We ran r2SCAN+rVV10 on Hf0.5Zr0.5O2, tetragonal, S.G. P42/nmc, cation sites 3.12% Ge and 3.12% Ce (zero external stress, random alloy modelled by one Hf15Zr15GeCeO64 SQS) and found that its effective coordination number of Ce is 7.7, its mean bond length of Ce is 2.297 Å, its effective coordination number of O is 3.2 and its mean bond length of O is 2.127 Å. We ran DD-PBE0 on HSE06 geometries on a substitutional Co impurity at the Si site in disilicon dinitride oxide (Cmc2_1, no. 36) (charge -2, spin 3/2, about C1 symmetry, nucleus: Si with 1 O at 1.56 Å and 3 N at 1.74 to 1.75 Å, 3.13 Å from the atom with the most spin) (remark: the isotropic part lacks core polarization) and found that its isotropic ²⁹Si hyperfine coupling a is -4.27 MHz and its axial ²⁹Si hyperfine coupling b (A∥ = a + 2b) is -0.56 MHz. When an In atom (bonded to 5 O; to 6 O without the defect; 2.81 Å from the defect) at an O vacancy holding one H (charge -1; as H on metal; the missing O was bonded to 1 In, 2 Ga and 1 Zn; nearest metals Ga at 1.6 Å, Ga at 1.8 Å, Zn at 2.5 Å, In at 2.8 Å and Ga at 3.3 Å) in amorphous 2:3:1 indium-gallium-zinc oxide is calculated with r2SCAN (remark: not checked against measurements; a learned potential made the glass; metals trap two of the electrons, and in HSE06 such forms are almost never as stable as charge +1; without the cell's charged background, about 0.2 eV higher per unit of positive charge; with the core hole its sign may differ), the initial-state In 1s binding-energy shift (relative to its element's mean in the defect-free film) is -0.31 eV and the initial-state In 1s binding-energy shift (relative to the same atom without the defect) is -0.23 eV. We ran LAK with a full core hole on r2SCAN geometries on an O atom (neighbours In at 2.11 Å (which has 5 O), In at 2.12 Å (6 O), In at 2.29 Å (5 O), In at 2.57 Å (6 O); 2.57 Å from the defect) at an O vacancy (charge 0; the missing O was bonded to 3 In; nearest metals In at 1.6 Å, In at 1.9 Å, In at 2.3 Å, In at 3.3 Å and In at 3.5 Å) in amorphous In-Ga-O with In:Ga = 2:1 (remark: such values missed their lab check; a learned potential made the glass) and found that its shift of the onset of the O K-edge absorption (relative to the same atom without the defect) is -0.35 eV and its shift of the centroid of the O K-edge absorption (relative to the same atom without the defect) is -0.10 eV. We ran r2SCAN on an unsupported (111) film with a thickness of 0.71 nm, made of elemental silver (Fm-3m, no. 225) (3-atomic-layer slab, ordered N adsorption on the top side at a coverage of 6.9 × 10¹⁴ atoms/cm², conduction along [10-1] at 300 K) (remark: not checked against measurements; magnetic here, unlike the bulk, perhaps spuriously; the adsorbed layer is unstable against desorbing as molecules) and found that its ballistic conductance per width is 3.80 G₀/nm, its ballistic conductance per cross-sectional area is 0.414 ×10¹⁵ S/m², its ratio to the bulk's ballistic conductance per area is 0.457, its ratio to the bulk's conductivity (at the same constant relaxation time) is 0.259, its share of the ballistic conductance in the better-conducting spin channel is 56 % and its ratio to the clean film's ballistic conductance (along the same crystal direction) is 0.434. When a Zn atom (bonded to 4 O; 3.65 Å from the defect) at an O vacancy holding two H (charge +2; as one H on metal and a hydroxyl; the missing O was bonded to 2 Ga and 1 Zn; nearest metals Ga at 1.7 Å, Ga at 1.9 Å, Zn at 2.3 Å, Zn at 2.7 Å and Ga at 3.4 Å) in amorphous Ga-Zn-O with Ga:Zn = 1:1 is calculated with HSE06 on r2SCAN geometries (remark: such values missed their lab check; a learned potential made the glass), the quadrupole coupling C_Q of ⁶⁷Zn is 13.9 MHz. When ZrO2, tetragonal, S.G. P42/nmc, cation sites 6.25% Al and 6.25% V (zero external stress, random alloy modelled by one Zr28Al2V2O64 SQS) is calculated with r2SCAN+rVV10 (remark: this method missed its lab check; the tetragonal cell is distorted, and is tetragonal only on average), the energy relative to the monoclinic phase is -13.8 meV per formula unit. When mode I cleavage on (110) in CuPd (Pm-3m, no. 221) (interlayer spacing 2.11 Å at the cut, mixed Cu/Pd termination on both faces) is calculated with r2SCAN (remark: not checked against measurements), the relaxed work of separation (both faces together, in the 1×1 cell) is 3.26 J/m², the rigid work of separation (both faces together, unrelaxed) is 3.26 J/m², the peak traction (in rigid separation) is 23.2 GPa, the opening at the peak traction is 0.5 Å and the rigid work of separation per broken bond is 0.32 eV. When a substitutional Zr impurity at the Si site paired with a substitutional B impurity at the Si site in alpha-quartz silicon dioxide (charge 0, spin 1/2, about C1 symmetry, nucleus: O with 1 B at 1.49 Å and 1 Si at 1.64 Å, 2.09 Å from the atom with the most spin) is calculated with HSE06, the isotropic ¹⁷O hyperfine coupling a is -34.2 MHz, the axial ¹⁷O hyperfine coupling b (A∥ = a + 2b) is -64.2 MHz, the quadrupole coupling eQVzz/h of ¹⁷O is 7.79 MHz, the field-gradient asymmetry η is 0.43, the net spin on the atom (in its Voronoi cell) is 0.379 electrons and the net s spin on the atom (in its PAW sphere) is 0.007 electrons. When the reaction AlHBr2* → AlBr2* + H* on Al-terminated D023-ZrAl3(110) is calculated with rev-vdW-DF2, the Al-H distance in the transition state (breaking bond) is 3.08 Å, the magnitude of the transition state's imaginary frequency (rigid slab) is 305 cm-1, the net Bader charge on the adsorbate in the transition state is -1.42 e and the zero-point correction to the forward barrier is -0.06 eV. When an N atom (bonded to 2 H and C, and to Ir of the surface; donating 2 H bonds to O) of intact adsorbed MeNH2 on (2×2)-O_fcc/Ir(111) at θ_O = 0.25 (θ = 0.98 nm⁻²) is calculated with PBEsol ΔSCF on r2SCAN+rVV10 geometries (remark: its lab check passed, but had no case like this), the core-level N 1s binding energy (from the Fermi level, calibrated to one measured line) is 399.91 eV. We ran r2SCAN on an O atom (bonded to 1 In and 2 Ga at 1.89 to 2.02 Å) in amorphous In-Ga-O with In:Ga = 1:2 (defect-free quenched configuration #7) (remark: such values missed their lab check; a learned potential made the glass) and found that its quadrupole coupling C_Q of ¹⁷O is 4.23 MHz and its field-gradient asymmetry η is 0.65. When Pd migration by the vacancy mechanism in TaSi2 (P6222) (on Si's site, paired with a vacancy of Si) is calculated with optB86b-vdW on r2SCAN geometries (remark: not checked against measurements), the solute-vacancy binding energy (positive if they attract) is -0.07 eV. When migration of the Ti interstitial in zirconium monocarbide (Fm-3m, no. 225) is calculated with RPBE on r2SCAN geometries (remark: not checked against measurements), the migration barrier (in all three dimensions) is 1.61 eV and the solution energy at the highest saddle (against bulk Ti) is 7.72 eV. When Zn2SnO4 (P4122) with Al on 6.25% of the Zn sites (1.5×10²¹ cm⁻³) (periodic array of neutral dopants, site beside 6 O, at the undoped r2SCAN lattice, site symmetry 2, no spin-orbit coupling) is calculated with r2SCAN (remark: the same calculation in HSE06 missed its lab check), the Fermi level above the valence band edge is 3.364 eV, the rise of the absorption edge is 1.352 eV, the optical effective mass of the electrons is 0.481 m_e and the unscreened plasma energy is 2.10 eV. When the gas-phase insertion RhCl(PF3)2 + SiCl2 → Rh(SiCl3)(PF3)2 is calculated with ωB97X-D3(BJ) (remark: the bond is only partly broken in the product), the Rh-Cl distance (broken bond, in the product) is 2.48 Å, the Rh-Cl Mayer bond order (broken bond, in the product) is 0.40, the Rh-Si distance (new bond in the product) is 2.24 Å, the Rh-Si Mayer bond order (new bond in the product) is 0.91, the Si-Cl distance (new bond in the product) is 2.16 Å and the Si-Cl Mayer bond order (new bond in the product) is 0.88. We ran r2SCAN + Landauer transport on Ru_Co substitutional defect at the Σ3 (112)/[1-10] symmetric tilt GB in fluorite CoSi2 (solute coverage of 0.96 nm⁻²) (remark: this method missed its lab check on pure metals' clean boundaries; may not be converged) and found that its specific resistance added to the clean boundary's is 0.12 fΩ m², its specific resistance is 1.83 fΩ m², its mean electron reflection probability is 59.7 % and its Landauer conductance per area is 0.3265 ×10¹⁵ S/m². We ran r2SCAN+rVV10 on the band of the bend of SiH bonded to Ge and two Si (2 modes per cell) beside the reacting site before the step SiH4(g) → SiH3* + H* (at two bonded surface atoms (bare Ge and bare Ge)) on otherwise H-covered Si(110) (1.3 nm² cell) (remark: not checked against measurements) and found that its infrared intensity (per cell, field normal to the surface) is 1.3 km/mol. We ran LAK on r2SCAN geometries on a Ga atom (bonded to 4 O; 3.91 Å from the defect) at an O vacancy holding one H (charge -1; as H on metal; the missing O was bonded to 2 In and 2 Zn; nearest metals Zn at 1.8 Å, Zn at 2.0 Å, In at 2.1 Å, In at 2.6 Å and Zn at 3.8 Å) in amorphous form of InGaZnO4 (remark: such values missed their lab check; a learned potential made the glass; it may ionize in a larger cell; metals trap two of the electrons, and in HSE06 such forms are almost never as stable as charge +1) and found that its quadrupole coupling C_Q of ⁷¹Ga is -12.0 MHz. We ran PBEsol on a single Rh atom adsorbed at an A-type, square-microfaceted step of Al(111) (remark: the same calculation in r2SCAN+rVV10 missed its lab check on barriers; the adatom is metastable, as it's lower once it enters or rearranges the surface; it may sink or react before it hops) and found that its hopping barrier on the upper terrace is 0.212 eV and its hopping barrier along the step's foot is 0.744 eV. We ran HSE06 on r2SCAN geometries on an O atom (bonded to 3 Ga at 1.80 to 2.06 Å) in amorphous In-Ga-Zn oxide (In:Ga:Zn = 1:4:1) (defect-free, quenched sample 7) (remark: such values missed their lab check; a learned potential made the glass) and found that its quadrupole coupling C_Q of ¹⁷O is 5.27 MHz. When a Zn atom (bonded to 4 O; to 5 O without the defect; 3.13 Å from the defect) at an O vacancy with one H 3.0 Å away (charge -1; as H on metal; the missing O was bonded to 2 Ga and 2 Zn; the metals nearest to the vacant site are Ga at 1.1 Å, Ga at 1.7 Å, Zn at 2.5 Å, Ga at 3.2 Å and Zn at 3.4 Å) in amorphous Ga-Zn-O with Ga:Zn = 2:1 is calculated with LAK on r2SCAN geometries (remark: such values missed their lab check; a learned potential made the glass; metals trap two of the electrons; includes a lasting rearrangement of the glass), the quadrupole coupling C_Q of ⁶⁷Zn is -12.3 MHz. We ran PBEsol ΔSCF on r2SCAN+rVV10 geometries on a Cl atom (bonded to S, and to Hf of the surface) of intact adsorbed SOCl2 on hydroxylated monoclinic HfO2(-111) surface (2.3 terminal OH/nm², 2.3 bridging OH/nm²) (θ = 0.76 nm⁻²) (remark: its lab check passed, but had no case like this; partly dissociated, with a bond stretched by over 18%; at best metastable, as a reacted form is lower) and found that its core-level Cl 2p3/2 binding energy (from the vacuum level of the adsorbate-free surface, calibrated to one measured line) is 203.42 eV. When the [3-31] step on the (110) surface of moly disilicide (C11b, (1×1), step height one layer) is calculated with RPBE on rescaled PBEsol geometries (remark: the same calculation in r2SCAN+rVV10 missed its lab check), the step formation energy per length (extrapolated to an isolated step from terraces 3.4 to 10.2 Å wide) is 104.8 meV/Å.